With r²SCAN with independent particles and HSE06's gap, we obtain for K3TaSe4 [I-43m] an ion-clamped dielectric constant within the independent-particle approximation (IPA) of 4.51, an Abbe number of 7.7, a spread of the absorption onset energy E_onset between polarisations of 0.00 eV, a maximum theoretical power conversion efficiency (PCE) of a solar absorber layer 500 nm thick of 6.4 % and an α(589 nm) of 0.00 per μm. With r²SCAN+rVV10 with independent particles and HSE06's gap, we obtain for Rb3TaSe4 [Pnma] an ion-clamped dielectric constant within the independent-particle approximation (IPA) of 4.41, an Abbe number of 9.9, a spread of the absorption onset energy E_onset between polarisations of 0.07 eV, a maximum theoretical power conversion efficiency (PCE) of a solar absorber layer 500 nm thick of 1.9 % and an α(589 nm) of 0.00 per μm. Calculations on In2HfBr6 [P-3] with r²SCAN+rVV10 with independent particles and HSE06's gap yield an ion-clamped dielectric constant within the independent-particle approximation (IPA) of 4.80, an Abbe number of 13.0, a spread of the absorption onset energy E_onset between polarisations of 0.00 eV, a maximum theoretical power conversion efficiency (PCE) of a solar absorber layer 500 nm thick of 1.2 % and an α(589 nm) of 0.00 per μm. With r²SCAN+rVV10 with independent particles and HSE06's gap, we obtain for KZnP [P6_3/mmc] an ion-clamped dielectric constant within the independent-particle approximation (IPA) of 6.75, a spread of the absorption onset energy E_onset between polarisations of 1.17 eV, a maximum theoretical power conversion efficiency (PCE) of a solar absorber layer 500 nm thick of 24.7 % and an α(589 nm) of 2.39 per μm. With r²SCAN+rVV10 with independent particles and r²SCAN+rVV10's gap, we obtain for BaNb2WSe6 [R32] an ion-clamped dielectric constant within the independent-particle approximation (IPA) of 11.03 and a spread of the absorption onset energy E_onset between polarisations of 0.60 eV. Calculations on tetragonal CsAuCl3 perovskite [I4/mmm] (gap: HSE06, wavelength: 589, thickness: 30) with r²SCAN with independent particles and HSE06's gap yield an ion-clamped dielectric constant within the independent-particle approximation (IPA) of 6.73. With r²SCAN with independent particles and HSE06's gap, we obtain for Sr2H2ICl [P4mm] (gap: HSE06, wavelength: 1064, thickness: 500) an ion-clamped dielectric constant within the independent-particle approximation (IPA) of 3.59. Calculations on Sb2SiS2F6 [C2] with r²SCAN+rVV10 with independent particles and HSE06's gap yield an ion-clamped dielectric constant within the independent-particle approximation (IPA) of 3.90, an Abbe number of 17.0, a spread of the absorption onset energy E_onset between polarisations of 0.61 eV, a maximum theoretical power conversion efficiency (PCE) of a solar absorber layer 500 nm thick of 1.9 % and an α(589 nm) of 0.00 per μm. Calculations on HgV2O6 [C2/m] with an independent-particle absorption spectrum (r²SCAN, shifted to HSE06's gap) yield an ion-clamped dielectric constant within the independent-particle approximation (IPA) of 4.94, an Abbe number of 18.3, a spread of the absorption onset energy E_onset between polarisations of 0.08 eV and a theoretical absorption onset relative to the band gap of 0.11 eV. With r²SCAN with independent particles and HSE06's gap, we obtain for ZnTe2O5 [Pbcn] an ion-clamped dielectric constant within the independent-particle approximation (IPA) of 4.52, an Abbe number of 19.0, a spread of the absorption onset energy E_onset between polarisations of 0.22 eV and an α(589 nm) of 0.00 per μm. Calculations on IrSi3As3 [Cm] (gap: HSE06, wavelength: 589, thickness: 500) with r²SCAN+rVV10 with independent particles and HSE06's gap yield an ion-clamped dielectric constant within the independent-particle approximation (IPA) of 14.04. Calculations on LiPaF6 [Fm-3m] (gap: own, wavelength: 589, thickness: 500) with r²SCAN with independent particles and r²SCAN's gap yield an ion-clamped dielectric constant within the independent-particle approximation (IPA) of 2.23. Calculations on Li4CdAs2 [Pmm2] with r²SCAN+rVV10 with independent particles and r²SCAN+rVV10's gap yield an ion-clamped dielectric constant within the independent-particle approximation (IPA) of 9.72 and a spread of the absorption onset energy E_onset between polarisations of 0.14 eV. With r²SCAN+rVV10 with independent particles and r²SCAN+rVV10's gap, we obtain for Tl2PtCl6 [Fm-3m] an ion-clamped dielectric constant within the independent-particle approximation (IPA) of 5.18 and a spread of the absorption onset energy E_onset between polarisations of 0.00 eV. Calculations on CaInBrCl2 [Cmcm] with r²SCAN+rVV10 with independent particles and HSE06's gap yield an ion-clamped dielectric constant within the independent-particle approximation (IPA) of 3.91, an Abbe number of 18.3, a spread of the absorption onset energy E_onset between polarisations of 0.53 eV and an α(589 nm) of 0.00 per μm. With r²SCAN with independent particles and HSE06's gap, we obtain for K22Si10O21 [P1] an ion-clamped dielectric constant within the independent-particle approximation (IPA) of 3.35, a spread of the absorption onset energy E_onset between polarisations of 0.65 eV, a maximum theoretical power conversion efficiency (PCE) of a solar absorber layer 500 nm thick of 17.0 % and an α(589 nm) of 0.00 per μm. With an independent-particle absorption spectrum (r²SCAN+rVV10, shifted to HSE06's gap), we obtain for γ-PdCl2 [P2_1/c] an ion-clamped dielectric constant within the independent-particle approximation (IPA) of 5.39, a spread of the absorption onset energy E_onset between polarisations of 0.11 eV and a theoretical absorption onset relative to the band gap of 0.64 eV. Calculations on YOBr3 [P2_1] with r²SCAN+rVV10 with independent particles and HSE06's gap yield an ion-clamped dielectric constant within the independent-particle approximation (IPA) of 4.70, an Abbe number of 9.0, a spread of the absorption onset energy E_onset between polarisations of 0.38 eV, a maximum theoretical power conversion efficiency (PCE) of a solar absorber layer 500 nm thick of 3.4 % and an α(589 nm) of 0.00 per μm. With r²SCAN+rVV10 with independent particles and HSE06's gap, we obtain for NaCuS [Pnma] an ion-clamped dielectric constant within the independent-particle approximation (IPA) of 4.51, a spread of the absorption onset energy E_onset between polarisations of 1.24 eV, a maximum theoretical power conversion efficiency (PCE) of a solar absorber layer 500 nm thick of 6.4 % and an α(589 nm) of 0.00 per μm. Calculations on BaS2 [I4/mcm] with r²SCAN+rVV10 with independent particles and HSE06's gap yield an ion-clamped dielectric constant within the independent-particle approximation (IPA) of 4.97, a spread of the absorption onset energy E_onset between polarisations of 0.29 eV, a maximum theoretical power conversion efficiency (PCE) of a solar absorber layer 500 nm thick of 4.3 % and an α(589 nm) of 0.00 per μm. With r²SCAN with independent particles and r²SCAN's gap, we obtain for Ca(N3)2 [Fddd] (gap: own, wavelength: 589, thickness: 500) an ion-clamped dielectric constant within the independent-particle approximation (IPA) of 4.02. Calculations on Cs2PtI6 [Fm-3m] with r²SCAN+rVV10 with independent particles and r²SCAN+rVV10's gap yield an ion-clamped dielectric constant within the independent-particle approximation (IPA) of 6.54 and a spread of the absorption onset energy E_onset between polarisations of 0.00 eV. With r²SCAN with independent particles and r²SCAN's gap, we obtain for MgIn2S4 [P-3m1] an ion-clamped dielectric constant within the independent-particle approximation (IPA) of 5.66 and a spread of the absorption onset energy E_onset between polarisations of 0.45 eV. Calculations on paraelectric SbSI [Pnma] with r²SCAN+D4 with independent particles and r²SCAN+D4's gap yield an ion-clamped dielectric constant within the independent-particle approximation (IPA) of 10.02 and a spread of the absorption onset energy E_onset between polarisations of 0.12 eV. In the lab, SbSI (phase not stated) shows an electronic permittivity of 10 (along c, 295 K). With r²SCAN+rVV10 with independent particles and HSE06's gap, we obtain for PtSi3P2 [P1] an ion-clamped dielectric constant within the independent-particle approximation (IPA) of 15.07, a spread of the absorption onset energy E_onset between polarisations of 0.04 eV, a maximum theoretical power conversion efficiency (PCE) of a solar absorber layer 500 nm thick of 13.4 % and an α(589 nm) of 12.14 per μm. With an independent-particle absorption spectrum (r²SCAN+D4, shifted to HSE06's gap), we obtain for POBr9 [P-1] an ion-clamped dielectric constant within the independent-particle approximation (IPA) of 4.30, a long-wavelength birefringence in the independent-particle approximation of 0.655, an index of refraction n(λ → ∞) at the independent-particle level of 2.07, an Abbe number of 8.5 and a theoretical absorption onset relative to the band gap of 0.68 eV. Calculations on K2MgH4 [I4/mmm] (gap: HSE06, wavelength: 589, thickness: 500) with r²SCAN+rVV10 with independent particles and HSE06's gap yield an ion-clamped dielectric constant within the independent-particle approximation (IPA) of 2.89. With r²SCAN+rVV10 with independent particles and HSE06's gap, we obtain for Cs2AgSbCl6 double perovskite [Fm-3m] (gap: HSE06, wavelength: 589, thickness: 500) an ion-clamped dielectric constant within the independent-particle approximation (IPA) of 4.28. Calculations on NbS2Cl2 [C2/m] with r²SCAN+rVV10 with independent particles and HSE06's gap yield an ion-clamped dielectric constant within the independent-particle approximation (IPA) of 5.90, a spread of the absorption onset energy E_onset between polarisations of 0.74 eV, a maximum theoretical power conversion efficiency (PCE) of a solar absorber layer 500 nm thick of 8.1 % and an α(589 nm) of 0.00 per μm. Calculations on NaCuO [Cmcm] with an independent-particle absorption spectrum (r²SCAN, shifted to HSE06's gap) yield an ion-clamped dielectric constant within the independent-particle approximation (IPA) of 3.77, a long-wavelength birefringence in the independent-particle approximation of 0.484, an index of refraction n(λ → ∞) at the independent-particle level of 1.94 and a theoretical absorption onset relative to the band gap of 0.19 eV. With r²SCAN with independent particles and r²SCAN's gap, we obtain for B1 CsF (gap: own, wavelength: 589, thickness: 500) an ion-clamped dielectric constant within the independent-particle approximation (IPA) of 2.42. Measurements on it find an electronic permittivity of 2.2. Calculations on Ca2PCl [R-3m] with r²SCAN+rVV10 with independent particles and HSE06's gap yield an ion-clamped dielectric constant within the independent-particle approximation (IPA) of 5.18, a spread of the absorption onset energy E_onset between polarisations of 0.31 eV, a maximum theoretical power conversion efficiency (PCE) of a solar absorber layer 500 nm thick of 9.7 % and an α(589 nm) of 0.00 per μm.